Calculated properties

compound, symmetry, case, method, remark, result
rhombohedral CdHg3ZnTe5, "R3m, rhombohedral", -, HSE06 hybrid DFT, -, formation energy per atom -0.4 eV per atom
1T-TiS2, -, shear strain of +1.2% between the [1-100] and [11-20] directions, GFN1-xTB (tight binding), -, electronic density of states near the Fermi level (within about 0.2 eV) 1.665 states/eV per atom; avg. Fermi velocity v_F 0.492 10⁵ m/s; strain energy per atom 0.354 meV atom⁻¹; τ_shear 0.544 GPa
monoclinic Sn2Pt2S7Te, "Cm, monoclinic", -, PET-MAD-S 1.6 (machine-learned potential), without LO-TO splitting, top zone-centre optical mode 327 1/cm
CrRh4, I4/m, +0.5% uniaxial strain along [100], r2SCAN meta-GGA, -, c 3.799 angstrom; mass per unit volume 11.26 g/cm3; mean nearest-neighbour distance 2.669 angstrom; shortest bond length from Cr to its first coordination sphere 2.670 angstrom; longest Cr–X distance (X = first-shell neighbor) 2.690 angstrom; average strain perpendicular to the loading direction -0.139 %
SnGeBi2Te5, R3m, "+2.4% uniaxial strain along [1-100], other dimensions held", r²SCAN+rVV10, without LO-TO splitting, top zone-centre optical mode 170 1/cm
rhombohedral NaGeCl3, "R3c, rhombohedral", +2.25% isotropic strain within the (0001) plane, r2SCAN meta-GGA, -, lattice constant a 7.346 angstrom; c 19.66 angstrom; mass per unit volume 2.190 g/cm3; mean nearest-neighbour distance 2.452 angstrom; shortest bond length from Cl to its first coordination sphere 2.372 angstrom; longest Cl–X distance (X = first-shell neighbor) 2.372 angstrom
Mg3ZnSTe3, Pmm2, -, DFT (PBEsol), -, ⟨ε_∞⟩ 6.057; directionally averaged long-wavelength refractive index 2.461
tetragonal MgAl2Se4, "P-42m, tetragonal", -, r²SCAN+D3(BJ)-ATM, -, static k value 8
trigonal CsScCdBr6, "P312, trigonal", -, r2SCAN meta-GGA, -, cell volume per atom 39 A^3/atom
tetragonal Al2S2Te, "I4_1md, tetragonal", -, DFT (PBEsol), -, Debye temperature from elastic wave velocities 278.6 K
hexagonal ZrW2AlC2, "P6_3/mmc, hexagonal", -, PET-OMAD-S (machine-learned potential), -, Voigt–Reuss–Hill shear modulus 129.4 GPa; E_VRH 323.5 GPa; second-order elastic constant C11 370.2 GPa; second-order elastic constant C12 138.8 GPa; second-order elastic constant C13 146.1 GPa; second-order elastic constant C33 342.4 GPa
monoclinic Mg2Pt, "C2/c, monoclinic", -, HSE06 hybrid DFT, -, electronic density of states near the Fermi level (within about 0.2 eV) 0.246 states/eV per atom
orthorhombic ordered Ga0.5Al0.5Sb, "Pmm2, orthorhombic", -, DFT (PBEsol), doubtful, m_e* 0.04 m_e
tetragonal LaIrAsO, "P4/nmm, tetragonal", -, r²SCAN+rVV10, -, formation energy per atom -2.1 eV per atom
cubic NiAu3Al8, "Pm-3m, cubic", -, EAM (force field), -, softest optical mode frequency at q = 0 (negative if unstable) -48.15 1/cm
tetragonal SrCuIn2Ge, "I4mm, tetragonal", -, r2SCAN meta-GGA, -, cell volume per atom 23 A^3/atom
W3TiC2Si2, P3m1, -, r2SCAN meta-GGA, -, cell volume per atom 13 A^3/atom
tetragonal RuRh, "I4_1/amd, tetragonal", -, DFT (PBEsol), -, calculated band gap 0.0 eV
orthorhombic Ca2FeO3, "Immm, orthorhombic", -, r²SCAN+rVV10, not the ground state, m_e* 1.31 m_e
LaNi2P2, I4/mmm, -, DFT (PBEsol), -, formation energy per atom -1.1 eV per atom
tetragonal AgInGeTe4, "I-4, tetragonal", -, PBEsol+D3, doubtful: the gap is so narrow that the bands may be inverted, m_e* 0.06 m_e
trigonal MgCd7SSe7, "P3m1, trigonal", -1% isotropic strain within the (0001) plane, HSE06 hybrid DFT, -, calculated minimum direct energy gap 1.662 eV; strain energy per atom 1.530 meV atom⁻¹; average of the two in-plane principal stresses (tension taken as positive) -0.876 GPa
cubic Na3TaS4, "P-43m, cubic", -, SOGGA, -, polycrystalline Poisson's ratio ν (Hill average) 0.310; polycrystalline P-wave velocity 2.736 km s⁻¹; S-wave velocity of the polycrystalline material 1.436 km s⁻¹; Debye temperature from elastic wave velocities 139.4 K
rhombohedral Al2CO, "R-3m, rhombohedral", -, r2SCAN meta-GGA, -, m_h* (harmonic average over directions) 0.621 m_e; energy per atom referenced to the P-4m2 structure -18.99 meV atom⁻¹